Simulation summary

Task: estimate the r²SCAN result for the (100) facet of SrRuSb$_2$ (P4/nmm, no. 129) (8.7 Å film).
Answer: surface energy 0.88 J/m²

Task: estimate the SevenNet-l3i5 (machine-learned potential) result for the (10-10) facet of Cs$_3$F$_2$Cl (P-3m1, no. 164) (15.2 Å film).
Answer: surface energy 0.27 J/m²

Q: What does HSE give for the (100) facet of In$_{10}$Sn$_4$Bi (I4/m, no. 87) (11.2 Å film) (remark: doubtful: it includes the strain energy of another functional's geometry)?
A: The surface energy is 0.35 J/m².

Q: What does HSE03+SOC give for the (10-10) facet of SrCaGe (P-62m, no. 189) (13.9 Å film) (remark: doubtful: it includes the strain energy of another functional's geometry)?
A: The surface energy is 0.67 J/m².

Task: estimate the HSE12s+SOC result for the (100) facet of Pt$_3$Au$_2$Cu$_4$ (C2/m, no. 12) (8.0 Å film) (remark: doubtful: it includes the strain energy of another functional's geometry).
Answer: surface energy 1.59 J/m²

Task: estimate the PET-OMAD-S (machine-learned potential) result for the (001) facet of HfVGe (P4/nmm, no. 129) (21.6 Å film).
Answer: surface energy 1.90 J/m²

Task: estimate the r²SCAN result for the (001) facet of Ti$_5$NbZn$_6$ (Immm, no. 71) (11.9 Å film) (remark: doubtful).
Answer: surface energy 1.78 J/m²

Q: What does r²SCAN+D3(BJ) give for the (100) surface of Cs2MoOBr5 (I4mm) (15.0 Å film) (remark: doubtful: it includes the strain energy of another functional's geometry)?
A: The surface energy is 0.16 J/m².

Task: estimate the MS-B86bl result for the (110) surface of In2Sn (C2/m) (8.4 Å film) (remark: doubtful: it includes the strain energy of another functional's geometry).
Answer: surface energy 0.31 J/m²

Q: What does HSE give for the (110) facet of Y$_4$RuCu$_3$ (P4/mmm, no. 123) (4.8 Å film) (remark: doubtful: it includes the strain energy of another functional's geometry)?
A: The surface energy is 1.13 J/m².

Q: What does BEEF-vdW give for the (110) surface of CoCuInBi (Pmc21) (9.7 Å film) (remark: doubtful: it includes the strain energy of another functional's geometry)?
A: The surface energy is 0.77 J/m².

Q: What does GGA-PBEsol give for the (101) facet of Ti$_5$MnRh$_4$ (P4/mmm, no. 123) (5.8 Å film)?
A: The surface energy is 2.70 J/m².

Task: estimate the HSE result for the (100) facet of YPtZnAl$_2$ (I4mm, no. 107) (8.2 Å film) (remark: doubtful: it includes the strain energy of another functional's geometry).
Answer: surface energy 1.41 J/m²

Task: estimate the PET-OMAD-S (machine-learned potential) result for the (001) facet of ScSbTe (Pnma, no. 62) (14.5 Å film).
Answer: surface energy 0.64 J/m²

Q: What does r²SCAN give for the (010) facet of LaCoC$_2$ (Amm2, no. 38) (11.3 Å film)?
A: The surface energy is 1.78 J/m².

Q: What does DFT-LDA give for the (311) facet of alpha-tantalum (6.4 Å film) (remark: doubtful: it includes the strain energy of another functional's geometry)?
A: The surface energy is 3.09 J/m².
Measurements on Ta (Im-3m) find a mean surface energy of 2.5 J/m² (solid-vapor, at the melting point).